First-principles data

cassiterite (SnO2), Fe_Sn, charge 0, spin 2, about D2h symmetry, nucleus: O with 2 Sn at 2.03 to 2.04 Å and 1 Fe at 2.06 Å, 2.06 Å from the atom with the most spin, mean of 2 alike; PBEsol on HSE06 geometries; isotropic ¹⁷O HFCC: -22.4 MHz; b(¹⁷O) in A∥ = a + 2b: -2.46 MHz; ¹⁷O quadrupolar coupling constant CQ: 6.05 MHz; local spin population from Voronoi analysis: 0.120 electrons